DFT results

DFT-r2SCAN run on tetragonal intermetallic FeCo3Al2 in P4/mmm finished: calculated band gap = 0.0 eV
DFT-r2SCAN run on TbCrB4 in Pbam finished: density = 7.10 g/cm³, energy above competing phases = -113 meV/atom, states at Fermi level = 0.04 per eV per atom
r2SCAN+DMFT at 600 K with a fixed double counting, paramagnetic run on cubic Mn3Co8Si5 (manganese cobalt silicide) in Pm-3m finished: paramagnet's gap by DMFT = 0.0 eV, largest instantaneous local moment along one axis by DMFT = 3.48 μB, paramagnet's largest lasting local moment along one axis by DMFT = 3.27 μB
r2SCAN+U run on triclinic Ti2V2O7 (titanium vanadium oxide) in P-1 finished: bulk modulus = 204 GPa
DFT-r2SCAN run on TaCuAl in Amm2, (311) surface finished: surface energy = 2.4 J/m2
DFT-r2SCAN run on Mn5RhAs3 in Amm2 finished: magnetic moment = 0.6 μB/atom
r2SCAN0 run on monoclinic molybdenum dioxide in P21/c finished: calculated least direct gap = 1.75 eV, density = 6.49 g/cm³ [measured: density 6.44 g/cm³ (monoclinic)]
r2SCAN+rVV10 run on orthorhombic Rb2AgVSe4 (rubidium silver vanadium selenide) in Fddd finished: magnetic moment = 0.0 μB/atom
revTPSS run on rhombohedral intermetallic ScFeCo2 in R-3m finished: density = 6.95 g/cm³, states at Fermi level = 0.80 per eV per atom
diffusion Monte Carlo on cohesion (with LDA's fixed nodes, against r2SCAN+rVV10) run on SrCl2F8 in I422 finished: correction by diffusion Monte Carlo to the cohesive energy = -0.35 eV per atom
DFT-r2SCAN run on cubic Mg3HgS4 (magnesium mercury sulfide) in P-43m finished: formation energy = -1.3 eV/atom
DFT-r2SCAN run on tetragonal Pr2Mn3CoGe4 (praseodymium manganese cobalt germanide) in P-4m2 (remark: 4f moments left out) finished: magnetic moment = 0.5 μB/atom
DFT-r2SCAN run on trigonal TiNb2C3 (titanium niobium carbide) in P-3m1 finished: magnetic moment = 0.0 μB/atom
DFT-r2SCAN run on tetragonal CaCoN (calcium cobalt nitride) in P42/mmc finished: largest atomic moment = 1.40 μB, magnetisation = 0.00 T, lead of parallel spins over the best other order = -241 meV per magnetic atom
a learned potential, harmonic, on a structure that the potential relaxed and DFT didn't run on RbLiHgS2 in I-4m2 finished: lowest optical phonon at Γ (negative if imaginary) by a learned potential = 55 cm⁻¹, highest phonon at Γ without the LO shift by a learned potential = 329 cm⁻¹, lowest phonon among the waves that double the cell (negative if imaginary) by a learned potential = 27 cm⁻¹, most imaginary phonon (negative, or 0 if there is none) by a learned potential = 0 cm⁻¹, top of the phonon spectrum by a learned potential = 369 cm⁻¹, mean phonon frequency by a learned potential = 171 cm⁻¹
r2SCAN+rVV10 run on cubic germanium telluride in Fm-3m, (100) surface finished: ionization potential = 4.4 eV
DFT-r2SCAN run on pyrochlore In2Ir2O7 finished: largest atomic moment = 0.47 μB, magnetisation = 0.19 T, size of the spin polarisation at Fermi level = 100 %, lead of parallel spins over the best other order = 21 meV per magnetic atom
DFT-r2SCAN run on Cu2InAlSe3S in P1, (01-1) surface finished: surface energy = 0.5 J/m2
DFT-r2SCAN run on orthorhombic intermetallic SrMg5Sn2 in Immm, (103) surface finished: work function = 3.9 eV
DFT-r2SCAN run on tetragonal CaLuMn4Si4 (calcium lutetium manganese silicide) in P4/mmm finished: formation energy = -0.5 eV/atom
DFT-r2SCAN run on MgFePt6 in Fm-3m finished: magnetic moment = 0.0 μB/atom
DFT-r2SCAN run on hexagonal LiSrAsO4 in P61 finished: volume = 14 Å³/atom
r2SCAN+rVV10 run on rhombohedral ZnInAsS in R3m finished: shear modulus = 29 GPa, Young's modulus = 75 GPa
DFT-r2SCAN run on Ca2(CO3)F2 in Pbcn finished: bulk modulus = 81 GPa